{"formula": "monoclinic ordered In0.8Ga0.2As0.4Sb0.6", "sg": "Cm", "xc": "PBEsol+D3", "remark": "doubtful: it includes the strain energy of another functional's geometry", "energy of formation [eV/atom]": -0.12}
{"formula": "hexagonal GaN", "case": "In_Ga center, 1 out of 18", "xc": "MACE-MPA-0 (machine-learned potential)", "substitution energy [eV]": 1.38}
{"formula": "hexagonal Na2ThF6", "sg": "P-62m", "case": "neutral Th_Na center, 27-site supercell", "xc": "r²SCAN", "mean outward shift of the defect site's first shell of neighbours [Å]": 0.209, "largest shift of a host atom [Å]": 0.779}
{"formula": "Al2Cu", "sg": "P-3m1", "case": "Pd substituting for Cu, 1 in 9", "xc": "r²SCAN", "substitution energy [eV]": -1.44}
{"formula": "orthorhombic ordered TiTa0.5Nb0.5Al6", "sg": "Pmmm", "case": "neutral Ta_Ti center, 32-site supercell", "xc": "GGA-PBEsol", "density of states within about 0.4 eV of the Fermi level [states/eV per atom]": 0.280}
{"formula": "B1 HfN", "case": "(110) face, slab thickness = 14.5 Å", "xc": "DFT-LDA", "work function [eV]": 3.89, "lab value": "HfN (Fm-3m): work function 3.7 eV"}
{"formula": "tetragonal LiVO2", "sg": "P4/mmm", "case": "Mg_Li center, 1 out of 8", "xc": "GGA-PBEsol", "substitution energy [eV]": -0.04}
{"formula": "trigonal CaMg2Bi2", "sg": "P-3m1", "case": "(11-20) face, slab thickness = 9.6 Å", "xc": "r²SCAN", "remark": "doubtful: it includes the strain energy of another functional's geometry", "surface energy [J/m2]": 0.60}
{"formula": "BaMgGe", "case": "(100) surface slab, about 12 Å thick, with silver in place of the outermost magnesium", "xc": "GGA-PBEsol", "work function [eV]": 2.90}
{"formula": "Si3C5", "sg": "P-43m", "xc": "PET-OMat-S (machine-learned potential)", "energy of formation [eV/atom]": 0.15}
{"formula": "tetragonal ScHfCu2", "sg": "P4/mmm", "case": "(110) face, slab thickness = 11.3 Å", "xc": "r²SCAN", "work function [eV]": 3.82}
{"formula": "Mo3Te2Se4", "case": "2D slab", "xc": "WC", "energy of formation [eV/atom]": -0.55}
{"formula": "orthorhombic PtGe", "case": "(001) face, slab thickness = 12.2 Å", "xc": "PET-MAD-S 1.6 (machine-learned potential)", "surface energy [J/m2]": 1.15}
{"formula": "rhombohedral TiNbC2", "sg": "R-3m", "case": "(11-20) face, slab thickness = 7.7 Å", "xc": "GGA-PBEsol", "work function [eV]": 3.90}
{"formula": "zincblende GaAs", "case": "(110) face, slab thickness = 22.4 Å", "xc": "HSE06@PBE", "electron affinity [eV]": 4.12, "lab value": "electron affinity 4.07 eV (single crystal, (110) face, photoelectric threshold minus gap)"}
{"formula": "trigonal MoSTe", "sg": "P-3m1", "xc": "PBE+D3(BJ)", "lattice constant a [Å]": 3.315, "lattice constant c [Å]": 12.91, "density [g/cm³]": 6.911, "mean distance to the nearest neighbour [Å]": 2.513, "mean spacing of the layers [Å]": 6.455}